Calculated properties

* pristine tantalum (110) substrate, surface Ta atom (bonded to H and 10 Ta; level with the adsorbate-free surface's top heavy atom) beside reacted SiMe2(NMe2)2 (split into C4H12NSi (on Ta), C2H5N (on Ta) and H (on Ta)), areal coverage of 0.81 per square nanometer: PBEsol ΔSCF on r²SCAN+rVV10 geometries (remark: its lab check passed, but had no case like this; other products may be lower) Ta 4f7/2 core-level binding energy relative to E_F (calibrated against one experimental peak) 21.89 eV, tantalum 4f7/2 core-electron binding energy shift (ΔCEBE) from the same level in the substrate 0.32 eV